Calculated properties

Task: estimate the MACE-MPA-0 (machine-learned potential) result for AuIn2SnBi (space group P3m1) (remark: without LO-TO splitting).
Answer: highest optical phonon frequency at Γ 118 1/cm

Q: What does PBEsol give for monoclinic Al2 Cu2 Se3 Te1 (space group C2)?
A: The lowest optical phonon frequency at Γ (imaginary shown as negative) is 59.54 1/cm.

Task: estimate the r2SCAN result for trigonal Ir1 Na1 Te2 (space group P-3m1).
Answer: lowest optical phonon frequency at Γ (imaginary shown as negative) 115.4 1/cm

Task: estimate the PBEsol result for tetragonal Ag9 Au1 (space group P4/mmm) (remark: without LO-TO splitting).
Answer: highest optical phonon frequency at Γ 174 1/cm

Task: estimate the PBEsol+DMFT result for monoclinic C3 Cr1 Nb1 V1 (space group C2).
Answer: highest long-lived on-site d-electron moment in the paramagnetic (PM) phase 0.882 Bohr magnetons, maximum instantaneous local moment of a d shell 2.079 Bohr magnetons and quasiparticle mass renormalisation 1.618

Q: What does SG4 give for tetragonal Ge1 La3 Zn2 (space group P4/mmm)?
A: The density of electronic states g(E) within roughly 0.2 eV on either side of the Fermi level is 0.948 states/eV per atom.

Task: estimate the PBEsol result for tetragonal Ag2 Ga1 S4 Sc1 (space group I-4) (remark: without LO-TO splitting).
Answer: highest optical phonon frequency at Γ 361 1/cm

Task: estimate the HSE06 result for Li2AuAs (space group P63/mmc).
Answer: formation energy from the elements -0.63 eV atom⁻¹

Task: estimate the rVV10 result for monoclinic Bi2 O4 Sr1 (space group C2/m) (+2% strain applied along the [001] axis).
Answer: calculated band-gap energy 2.31 eV

Q: What does LDA give for orthorhombic K1 N1 O2 (space group Imm2)?
A: The formation energy from the elements is -1.19 eV atom⁻¹.
Experiment gives K1 N1 O2 (rhombic) a formation enthalpy of -88.39 kcal/mol, or -0.9582 eV/atom (298 K).

Q: What does LDA give for monoclinic S2 Se3 Te1 V3 (space group Cm) (remark: doubtful: it includes the strain energy of another functional's geometry)?
A: The formation energy from the elements is -0.82 eV atom⁻¹.

Task: estimate the r2SCAN+SOC result for Zn3PCl3 (space group Pm).
Answer: formation energy from the elements -0.99 eV atom⁻¹

Task: estimate the r2SCAN result for cubic Cu1 Ni1 Sc1 Sn1 (space group F-43m).
Answer: electron-phonon interaction constant lambda 0.315 and average distance an electron travels between collisions at room temperature 6.689 nm

Q: What does TASK give for cubic Pt3 Rh1 (space group Pm-3m)?
A: The density of electronic states g(E) within roughly 0.2 eV on either side of the Fermi level is 1.669 states/eV per atom and the mean Fermi speed is 3.697 10⁵ m/s.

Q: What does AM05 give for LaAgGa2 (space group R-3m)?
A: The average volume per atom is 21.7 Å³/atom.

Q: What does SevenNet-0 (machine-learned potential) give for rhombohedral Lu2 O6 Ti1 Zn1 (space group R-3)?
A: The lowest optical phonon frequency at Γ (imaginary shown as negative) is 108.4 1/cm.